Compound & Space group & Theory & Calculated band gap [eV] \\
\hline
Cu6InSb & P-6m2 & DFT-HSE06 & 0.00 \\